Simulation summary

crystal, space group, system, method, remark, result
one Ni atom on free-standing pristine monolayer 1H-MoS2, -, -, rev-vdW-DF2 on r2SCAN+rVV10 geometries, the same calculation in r2SCAN+rVV10 missed its lab check, "binding energy at the global-minimum site with respect to the free atom, positive if bound 3.42 eV; energy at the top of the pass-through barrier, relative to the atom far from the sheet 0.13 eV"
α-quartz silica, -, "gold-on-silicon substitution (AuSi), spin state with total moment 1 μB for defect charge 0 and 0 μB for defect charge -1", DD-r2SCAN, such values missed their lab check, full width at half maximum of the emission band at 0 K for electron capture at charge 0 0.57 eV; photoluminescence linewidth at 0 K for recombination of a valence-band hole with the defect in charge state -1 0.56 eV
the aqueous cleavage of the Si-Si bond of SiH-Si across the dimer of a nine-atom cage cut from Si(100) and capped with H (a cluster model of silicon) by F⁻, -, "3 further explicit waters, etchant at 1 mol/L, an alternative to the lowest path found, associative path", LC-ωPBE-D3(BJ)/SMD//B3LYP-D4, "this method missed its lab check; rough, as a constrained structure stands in for a saddle", largest free energy barrier at 25 °C measured from the reactants or any preceding minimum 101.5 kJ mol⁻¹
gaseous WOCl4(SMe2), -, -, PBE0-D3(BJ), -, "interatomic distance between the central tungsten atom and the oxygen atom of the ligand 1.670 Å; r_min(W–Cl), centre to ligand 2.290 Å; longest center-to-ligand W-Cl distance 2.311 Å; interatomic distance between the central tungsten atom and the sulfur atom of the ligand 2.885 Å; IAO partial charge of the central W atom 1.50 e; atoms-in-molecules (AIM) charge of the central W atom 2.67 e"
amorphous In-Ga-Zn oxide (In:Ga:Zn = 1:3:6), -, "O atom (neighbours Ga at 1.85 Å (which has 4 O), Zn at 2.02 Å (4 O), In at 2.23 Å (5 O); 2.41 Å from the defect) at an O vacancy (charge +1; the missing O was bonded to 1 In, 2 Ga and 1 Zn; nearest metals Ga at 1.7 Å, Zn at 1.9 Å, In at 2.5 Å, Ga at 2.7 Å and Ga at 3.0 Å)", HSE06 on r2SCAN geometries, not checked against measurements; a learned potential made the glass; it may ionize in a larger cell; this form is never the stable one in HSE06, ¹⁷O a_iso -62.5 MHz; principal ¹⁷O HFCC (smallest in magnitude) -58.2 MHz; ¹⁷O hyperfine coupling Ayy (intermediate-magnitude principal value) -58.8 MHz; oxygen-17 principal hyperfine parameter A of largest magnitude -70.6 MHz
polar Pca2₁ phase of HfO2 with 6.25 cat.% Si, -, "zero external stress, random alloy modelled by one Hf30Si2O64 SQS", HSE06, not checked against measurements, lattice constant a 5.305 Å; lattice parameter b 4.997 Å; c-axis lattice constant 5.038 Å
otherwise H-covered Si(111), -, "band of the Si-Ge stretch of GeH3 bonded to Si (mixed with the motion of the slab's own bonds; one mode per cell) at the reacting site after the step GeH4(g) → GeH3* + H* (at two neighbouring top atoms (bare Si and bare Si)), 1.2 nm² cell", PBEsol, "the product may have lower forms; less sure, as it couples to atoms that were held", harmonic frequency 395 1/cm
bare TiN(100) surface, -, "reaction [C2H3O2]* + MoCl5 → Cl* + [C2H3O2]MoCl4* at a full inhibitor layer of acetic acid (bound by AcOH → C2H3O2* + ½ H2; 5.6 per nm²), surface cell area 1.78 nm²", rev-vdW-DF2//r2SCAN+rVV10, "not checked against measurements; from a constrained structure, not a true saddle", ΔE‡ relative to the separated reactants -0.57 eV
amorphous form of InGaZnO4, -, "O atom (bonded to 2 In, 1 Ga and 1 Zn; 3.27 Å from the defect) at an O vacancy (charge 0; the missing O was bonded to 2 In and 1 Zn; nearest metals In at 1.8 Å, In at 1.8 Å, Zn at 2.9 Å, Zn at 3.4 Å and Ga at 3.6 Å)", r2SCAN, such values missed their lab check; a learned potential made the glass, ¹⁷O C_Q -3.40 MHz; EFG asymmetry parameter η 0.27
H-terminated Si(001)-(2×1) except at the reaction site, -, "reaction Si2H6(g) → SiH3* + SiH3* (dissociative adsorption; SiH3 goes to the P atom and SiH3 to the Si atom) at the two atoms of one dimer (bare Si and bare P), 2.36 nm² supercell", HSE06-D3(BJ)//r2SCAN+rVV10 with a CCSD(T) cluster correction, not checked against measurements, E_ads of the unreacted molecule (negative = bound) -0.53 eV
adsorbate-free Si(001)-2×1 with one As atom on the nearest crystallographically similar top site not bonded to the site, -, "reaction SiH4(g) → SiH3* + H* (dissociative adsorption) at the two atoms of one dimer (bare Si and bare Si), 2.36 nm² supercell", HSE06-D3(BJ)//r2SCAN+rVV10, not checked against measurements, E_ads of the unreacted molecule (negative = bound) -0.57 eV; reaction energy relative to the separated reactants -2.39 eV
bare Mo(110) surface, -, "C atom (in CH3; bonded to 3 H, and to 3 Mo of the surface; one of 2 alike) of reacted GaMe3 (split into CH3Ga (on Mo) and 2 × CH3 (on Mo)), coverage 0.89 × 10¹⁴ cm⁻²", r2SCAN on r2SCAN+rVV10 geometries, other products may be lower, net Bader charge of the carbon atom in the ground state -0.56 e; atoms-in-molecules (AIM) charge on C with the core vacancy present and its charge counted -1.30 e; adsorbate Bader electron gain in the core-hole state (overstates charge transfer) 0.66; max–min spread in initial-state C 1s chemical shifts among like atoms 0.07 eV
single-layer MoS2 with 0.7 adsorbed O atoms per nm², -, "reaction H2O(g) → O(surface) + H2(g), 1.40 nm² supercell", rev-vdW-DF2//r2SCAN+rVV10, not checked against measurements, "integral reaction energy at this coverage, averaged from zero coverage 1.87 eV"
"process e⁻ + MoF(OH) → MoF⁻ + OH (DEA, gas phase)", -, -, B2GP-PLYP-D3(BJ)//ωB97X-D3(BJ), not checked against measurements; a ground state's spin is unsure, "Eth (thermochemical, 0 K) 3.45 eV"
HfZrO4, Pc, "Al on Zr's site next to a vacancy of O, polar orthorhombic phase, Hf and Zr in alternate (001) planes, charge +2, spin 1/2, on the O site with 2 Hf and 2 Zr at a mean 2.19 Å, about C1 symmetry, nucleus: O with 1 Al at 1.98 Å, 1 Zr at 2.04 Å and 1 Hf at 2.14 Å, 2.41 Å from the atom with the most spin", HSE06, -, ¹⁷O A-tensor eigenvalue of smallest magnitude -7.21 MHz; ¹⁷O A-tensor eigenvalue of intermediate magnitude -7.72 MHz; oxygen-17 hyperfine interaction tensor eigenvalue farthest from zero -81.0 MHz; core contribution to the ¹⁷O Fermi contact term 20.7 MHz
"Ti substituting for In, with H added, near the a-Al2O3/a-In3GaZn2O8 interface", -, "depth in a-In3GaZn2O8 = 2.3 Å, relative to interface 1", HSE06, one site in one model; shallow levels aren't counted, charge state stable throughout the band gap of amorphous In3GaZn2O8 2 e
tetragonal Nb3Be2, #127, relaxed using the r2SCAN functional, r2SCAN with spin–orbit coupling + Boltzmann transport with a constant relaxation time, the same calculation in r2SCAN missed its lab check on Hall coefficients for a constant mean free path, ordinary Hall coefficient for B ∥ a and ωcτ ≪ 1 at 295 K (RH < 0 for electrons) 1.43 ×10⁻¹⁰ m³/C; low-field ordinary Hall coefficient RH at 295 K for B ∥ c 2.56 ×10⁻¹⁰ m³/C; directionally averaged low-field Hall coefficient R0 at T = 295 K 1.81 ×10⁻¹⁰ m³/C
Cl at the coincidence interface of Ir(111) with Al-terminated α-Al2O3(0001), -, "most stable interstitial site, one solute atom per 0.77 nm², matched at 3:1 surface cells, rotated by 30°, Al2O3 strained by -1.1% and -1.1%", r2SCAN, "not checked against measurements; an idealized interface, with no sites tried inside the Al2O3; the cell's two interfaces act on each other across the thin layer", energy of the segregated solute minus that of the solute on a substitutional site in bulk Ir -0.46 eV
bare Co(0001), -, "reaction Ru(dmbd)(CO)3 → Ru(dmbd)(CO)2* + CO* (dissociative adsorption; dmbd = 2,3-dimethylbutadiene), 0.84 nm² cell", rev-vdW-DF2//r2SCAN+rVV10, not checked against measurements, "E_ads of the unreacted molecule (negative = bound) -2.56 eV; reaction energy relative to the separated reactants -3.04 eV; reaction energy at the most stable site found, from separated reactants to product -3.11 eV"
tetragonal HfSiO4 (hafnium silicate), #141, "hydrogen at an interstitial site complexed with a silicon-on-hafnium antisite (H_i–Si_Hf), charge -1, C1 symmetry, local vibrational mode: the 3rd highest of 4, mostly of atoms other than the defect's H and Si, in a phonon gap", HSE06 at r2SCAN's lattice, "its lab check passed, but had no case like this", harmonic vibrational frequency 829 1/cm
α-gallium nitride, -, "phosphorus-on-nitrogen substitution (PN), charge state q = 0", r2SCAN, -, minimum principal value of the onsite force-constant tensor Φii of the phosphorus atom 21.8 eV/Å²; on-site force constant of P along the intermediate principal axis 21.8 eV/Å²; largest eigenvalue of the on-site force-constant matrix of P 22.2 eV/Å²
gas-phase reaction Ni(acac)2 + H2O → Ni(OH)(acac) + Hacac, -, acac: acetylacetonato, PBE0-D3(BJ), not checked against measurements; a ground state's spin is unsure, "heat of reaction at 298 K (ΔH, negative if exothermic) 101.1 kJ mol⁻¹; reaction entropy at 298 K and 1 bar 88 J/(mol K)"
polar orthorhombic (Pca21) ZrO2 with Si on 6.25% of the cation sites, -, "(001) film at -2% biaxial strain, one quasi-random Zr30Si2O64 cell, single domain, axis 1 the long one and 3 along the polarization as counted from fluorite", PBEsol, not checked against measurements; functionals disagree widely, "out-of-plane d33,f of a substrate-clamped film -3.91 pm/V"
β-Si3N4, P63/m, -, optB88-vdW//rev-vdW-DF2, not checked against measurements; has imaginary modes, "ΔHf(298 K) from Si(s) and N2(g, 1 bar), harmonic approximation -1.191 eV atom⁻¹"